DFT results

| Formula | Symmetry | Theory | Minimum optical phonon frequency ω_min at the Γ point (imaginary modes negative) [cm⁻¹] |
|---|---|---|---|
| Cs₄HgP₂ | No. 166 | SevenNet-l3i5 (machine-learned potential) | 25.35 |
| BaZn₂Sb₂ | No. 129 | PET-OMat-S (machine-learned potential) | 45.44 |
| Ta₆V₇ | No. 166 | PET-OMat-S (machine-learned potential) | 70.29 |
| LaFe2Si | R3m | GGA-PBEsol | 111.2 |
| MoGeSi | No. 129 | PET-OMat-S (machine-learned potential) | 128.0 |
| Sc₅Co | No. 12 | GGA-PBEsol | 106.6 |
| Zr₂Ta₃Ge₄ | No. 14 | PET-OMAD-S (machine-learned potential) | 81.40 |
| Sc6Ru5Ag | Immm | SevenNet-0 (machine-learned potential) | 61.00 |
| AgSnBi | R-3m | GGA-PBEsol | 37.09 |
| Pd2AuZn6 | P-62m | PET-OMAD-S (machine-learned potential) | 16.16 |
| CoNi2Al2 | R-3m | GGA-PBEsol | 93.68 |
| Au₈CuIn₂ | No. 71 | GGA-PBEsol | 36.37 |
| Li₂CdSiS₄ | No. 82 | GGA-PBEsol | 83.71 |
| YPd₂Au₈ | No. 12 | PET-OMAD-S (machine-learned potential) | 60.29 |
| Sr4Ag | I4/m | GGA-PBEsol | 38.13 |
| BaAg2HfSe4 | I222 | GGA-PBEsol | 22.50 |
| Ag₂Cu₇ | No. 148 | EAM (force field) | 77.96 |
| CsRbZn2P2 | P-3m1 | PET-OMAD-S (machine-learned potential) | 49.82 |
| Mg₂AgAlSe₄ | No. 121 | MACE-MPA-0 (machine-learned potential) | 43.17 |
| Y₃PtIn₃Sn₂ | No. 189 | MACE-MPA-0 (machine-learned potential) | 53.48 |
| Mg₂AuSn | No. 123 | PET-OMat-S (machine-learned potential) | 43.90 |
| FeNi2 | I4/mmm | GGA-PBEsol | 185.4 |
| Hf₆Sn₂Ge | No. 189 | PET-OMAD-S (machine-learned potential) | 76.04 |
| Y₃GeTe₂ | No. 164 | GGA-PBEsol | 79.90 |